Computed values

When Sc3MgAg4 (space group P4/mmm) is calculated with PBEsol, the ΔH_f is -0.29 eV/atom.